DFT results

According to PET-OMat-S (machine-learned potential), tetragonal WPt$_5$ in P4/mmm, no. 123 has a second-order elastic constant C$_{44}$ of 85.70 GPa, a ν$_H$ of 0.354, a speed of sound (longitudinal, polycrystalline) of 4.165 km s⁻¹, a v$_t$ (polycrystal) of 1.977 km s⁻¹ and a θ$_D$^el of 264.9 K.

According to SevenNet-0 (machine-learned potential), Co4Cu5 in I4/mmm has a second-order elastic constant C$_{44}$ of 69.99 GPa, a ν$_H$ of 0.377, a speed of sound (longitudinal, polycrystalline) of 5.179 km s⁻¹, a v$_t$ (polycrystal) of 2.304 km s⁻¹ and a θ$_D$^el of 344.6 K.

At the SevenNet-l3i5 (machine-learned potential) level, tetragonal NbIr$_3$Ga$_2$ in P4/mmm, no. 123 (at 5 GPa) shows a second-order elastic constant C$_{44}$ of 45.11 GPa, a ν$_H$ of 0.404, a speed of sound (longitudinal, polycrystalline) of 4.591 km s⁻¹, a v$_t$ (polycrystal) of 1.839 km s⁻¹ and a θ$_D$^el of 252.7 K.

At the SevenNet-l3i5 (machine-learned potential) level, rhombohedral Co$_4$Cu$_3$ in R$\bar{3}$m, no. 166 shows a second-order elastic constant C$_{44}$ of 59.19 GPa, a ν$_H$ of 0.361, a speed of sound (longitudinal, polycrystalline) of 5.739 km s⁻¹, a v$_t$ (polycrystal) of 2.680 km s⁻¹ and a θ$_D$^el of 399.4 K.

According to PET-OMAD-S (machine-learned potential), hexagonal ZrScGa$_4$ in P6/mmm, no. 191 has a second-order elastic constant C$_{44}$ of 73.51 GPa, a ν$_H$ of 0.272, a speed of sound (longitudinal, polycrystalline) of 4.917 km s⁻¹, a v$_t$ (polycrystal) of 2.754 km s⁻¹ and a θ$_D$^el of 355.1 K.

At the LDA level, SrCl2 in R-3m (remark: doubtful: it relaxed to a cell whose proportions differ from the given one's by over 8%) shows a second-order elastic constant C$_{44}$ of 11.12 GPa and a ν$_H$ of 0.346. As measured, SrCl2 (fluorite, Fm-3m) has a Poisson's ratio of 0.327 (298 K, Hill average of single-crystal constants, Brillouin scattering elastic constants).

At the r²SCAN level, AlB2-type MnB2 in P6/mmm (remark: not the ground state) shows a second-order elastic constant C$_{44}$ of 88.13 GPa, a largest single-site spin moment (m$_{max}$) of 2.895 Bohr magnetons, a speed of sound (longitudinal, polycrystalline) of 7.378 km s⁻¹, a v$_t$ (polycrystal) of 4.568 km s⁻¹ and a θ$_D$^el of 752.1 K. Measurements on it find an ordered moment of 2.6 μB (for Mn, 77 K) and a Debye temperature of 630 K (calorimetric, low temperature, acoustic modes only convention, low-temperature heat capacity).

At the SevenNet-l3i5+D3(BJ) (machine-learned potential) level, In2CF2 in R-3m shows a second-order elastic constant C$_{44}$ of 18.37 GPa and a ν$_H$ of 0.294.

According to SevenNet-l3i5 (machine-learned potential), trigonal SrHfTeO$_6$ in P312, no. 149 (on the lattice of SrPtTeO6) has a second-order elastic constant C$_{44}$ of 36.72 GPa, a ν$_H$ of 0.322, a speed of sound (longitudinal, polycrystalline) of 5.007 km s⁻¹, a v$_t$ (polycrystal) of 2.565 km s⁻¹ and a θ$_D$^el of 348.9 K.

According to PET-OMat-S (machine-learned potential), Nb4Mo in I4/m has a second-order elastic constant C$_{44}$ of 11.27 GPa, a ν$_H$ of 0.439, a speed of sound (longitudinal, polycrystalline) of 4.959 km s⁻¹, a v$_t$ (polycrystal) of 1.638 km s⁻¹ and a θ$_D$^el of 212.8 K.

According to SevenNet-0 (machine-learned potential), hexagonal TaWIr$_6$ in P$\bar{6}$m2, no. 187 has a second-order elastic constant C$_{44}$ of 75.70 GPa, a ν$_H$ of 0.388, a speed of sound (longitudinal, polycrystalline) of 4.581 km s⁻¹, a v$_t$ (polycrystal) of 1.960 km s⁻¹ and a θ$_D$^el of 267.0 K.

At the PET-OMat-S (machine-learned potential) level, hexagonal Ti$_2$HfC in P6$_3$/mmc, no. 194 shows a second-order elastic constant C$_{44}$ of 31.83 GPa, a ν$_H$ of 0.319, a speed of sound (longitudinal, polycrystalline) of 4.944 km s⁻¹, a v$_t$ (polycrystal) of 2.550 km s⁻¹ and a θ$_D$^el of 341.5 K.

According to EAM (force field), Co2Cu5Al in R-3m has a second-order elastic constant C$_{44}$ of 25.64 GPa, a ν$_H$ of 0.338, a speed of sound (longitudinal, polycrystalline) of 4.331 km s⁻¹, a v$_t$ (polycrystal) of 2.142 km s⁻¹ and a θ$_D$^el of 311.2 K.

According to PET-MAD-S 1.6 (machine-learned potential), trigonal Mg$_5$BeS$_3$Se$_3$ in P3m1, no. 156 has a second-order elastic constant C$_{44}$ of 16.29 GPa, a ν$_H$ of 0.340, a speed of sound (longitudinal, polycrystalline) of 5.386 km s⁻¹, a v$_t$ (polycrystal) of 2.655 km s⁻¹ and a θ$_D$^el of 311.9 K.

According to SevenNet-0 (machine-learned potential), rhombohedral Al$_4$C$_3$ has a second-order elastic constant C$_{44}$ of 81.43 GPa, a ν$_H$ of 0.274, a speed of sound (longitudinal, polycrystalline) of 9.621 km s⁻¹, a v$_t$ (polycrystal) of 5.372 km s⁻¹ and a θ$_D$^el of 784.8 K.

According to MACE-MPA-0 (machine-learned potential), trigonal LaScAl$_2$O$_6$ in P$\bar{3}$m1, no. 164 has a second-order elastic constant C$_{44}$ of 121.3 GPa, a ν$_H$ of 0.319, a speed of sound (longitudinal, polycrystalline) of 7.183 km s⁻¹, a v$_t$ (polycrystal) of 3.706 km s⁻¹ and a θ$_D$^el of 539.5 K.